Simulation summary

When thermal atomic layer deposition of Ir on Ir(111) using Ir(CH2CHCH2)3, HI and H2, pulsed in that order (doses: 10 Pa for 2 s then 100 Pa for 10 s then 100 Pa for 10 s, with 5 s purges) is calculated with a mean-field microkinetic model on r2SCAN+rVV10//rev-vdW-DF2 (worse than guessing on published processes) (remark: this model missed its lab check; the precursor already loosens a ligand as it lands; the model has no sink for the precursor's carbon, so any that stays limits growth; unlimited, CVD-like growth from an endless supply of gas, with solid C favoured), the net per-cycle Ir growth at 400 °C is 3.6 atoms/nm².